r²SCAN run on orthorhombic tantalum hemicarbide (Ta2C) in No. 62 finished: reflectance at 450 nm = 48 %, reflectance at 550 nm = 51 %, reflectance at 633 nm = 53 %, reflectance at 650 nm = 53 %
r²SCAN run on tetragonal intermetallic LaPdAgSn2 in No. 119 finished: reflectance at 450 nm = 42 %, reflectance at 550 nm = 48 %, reflectance at 633 nm = 48 %, reflectance at 650 nm = 47 %
r²SCAN run on rhombohedral Ca2Ni6SiP in No. 166 finished: reflectance at 450 nm = 53 %, reflectance at 550 nm = 58 %, reflectance at 633 nm = 61 %, reflectance at 650 nm = 61 %
r²SCAN run on tetragonal intermetallic Ba2CaPt2 in No. 127 finished: reflectance at 450 nm = 39 %, reflectance at 550 nm = 36 %, reflectance at 633 nm = 35 %, reflectance at 650 nm = 35 %
r²SCAN run on tetragonal intermetallic Mg5Ag4Ga4 in No. 87 finished: reflectance at 450 nm = 81 %, reflectance at 550 nm = 80 %, reflectance at 633 nm = 79 %, reflectance at 650 nm = 79 %
r²SCAN run on orthorhombic Pd6Zn5Sb (palladium zinc antimonide) in No. 65 finished: reflectance at 450 nm = 46 %, reflectance at 550 nm = 47 %, reflectance at 633 nm = 59 %, reflectance at 650 nm = 62 %
r²SCAN run on rhombohedral LaRhSi2 (lanthanum rhodium silicide) in No. 166 finished: reflectance at 450 nm = 42 %, reflectance at 550 nm = 39 %, reflectance at 633 nm = 41 %, reflectance at 650 nm = 42 %
r²SCAN run on rhombohedral intermetallic MgCuAu4Zn2 in No. 166 finished: reflectance at 450 nm = 70 %, reflectance at 550 nm = 63 %, reflectance at 633 nm = 79 %, reflectance at 650 nm = 81 %
r²SCAN run on tetragonal intermetallic ScTaFeRu in No. 99 finished: reflectance at 450 nm = 53 %, reflectance at 550 nm = 51 %, reflectance at 633 nm = 52 %, reflectance at 650 nm = 52 %
r²SCAN run on omega-phase zirconium finished: reflectance at 450 nm = 58 %, reflectance at 550 nm = 57 %, reflectance at 633 nm = 57 %, reflectance at 650 nm = 56 %
r²SCAN run on Fr2Hg2F7 in C2/m finished: reflectance at 450 nm = 7 %, reflectance at 550 nm = 7 %, reflectance at 633 nm = 7 %, reflectance at 650 nm = 10 %
r²SCAN run on MgAgGa4 in P2/m finished: reflectance at 450 nm = 84 %, reflectance at 550 nm = 82 %, reflectance at 633 nm = 81 %, reflectance at 650 nm = 81 %
r²SCAN run on orthorhombic intermetallic Pd2PtAg5 in No. 71 finished: reflectance at 450 nm = 54 %, reflectance at 550 nm = 56 %, reflectance at 633 nm = 61 %, reflectance at 650 nm = 61 %
r²SCAN run on tetragonal intermetallic MgCrNi6 in No. 123 finished: reflectance at 450 nm = 66 %, reflectance at 550 nm = 71 %, reflectance at 633 nm = 73 %, reflectance at 650 nm = 73 %
r²SCAN run on tetragonal CmIr3P in No. 107 finished: reflectance at 450 nm = 51 %, reflectance at 550 nm = 53 %, reflectance at 633 nm = 56 %, reflectance at 650 nm = 57 %
r²SCAN run on orthorhombic Mg4Ru5P2 (magnesium ruthenium phosphide) in No. 55 finished: reflectance at 450 nm = 41 %, reflectance at 550 nm = 45 %, reflectance at 633 nm = 45 %, reflectance at 650 nm = 45 %
r²SCAN run on cubic intermetallic W3Ru in No. 223 finished: reflectance at 450 nm = 63 %, reflectance at 550 nm = 61 %, reflectance at 633 nm = 62 %, reflectance at 650 nm = 62 %
r²SCAN run on V3N2 in R-3c finished: reflectance at 450 nm = 56 %, reflectance at 550 nm = 56 %, reflectance at 633 nm = 59 %, reflectance at 650 nm = 59 %
r²SCAN run on Ba8IrPdPt2 in Cmmm finished: reflectance at 450 nm = 30 %, reflectance at 550 nm = 37 %, reflectance at 633 nm = 47 %, reflectance at 650 nm = 50 %
r²SCAN run on rhombohedral intermetallic La3Ag2Al7 in No. 166 finished: reflectance at 450 nm = 60 %, reflectance at 550 nm = 62 %, reflectance at 633 nm = 63 %, reflectance at 650 nm = 62 %
r2SCAN+rVV10 run on orthorhombic ordered LaTe0.75S0.25 in No. 65 finished: reflectance at 450 nm = 19 %, reflectance at 550 nm = 17 %, reflectance at 633 nm = 22 %, reflectance at 650 nm = 27 %
r²SCAN run on Ca2PtAu3Al4 in P-4m2 finished: reflectance at 450 nm = 64 %, reflectance at 550 nm = 64 %, reflectance at 633 nm = 69 %, reflectance at 650 nm = 71 %
r²SCAN run on inverse Heusler Fe2RhGe finished: reflectance at 450 nm = 43 %, reflectance at 550 nm = 56 %, reflectance at 633 nm = 64 %, reflectance at 650 nm = 64 %
r²SCAN run on La2Pd4CuZn3 in P-4m2 finished: reflectance at 450 nm = 48 %, reflectance at 550 nm = 52 %, reflectance at 633 nm = 57 %, reflectance at 650 nm = 59 %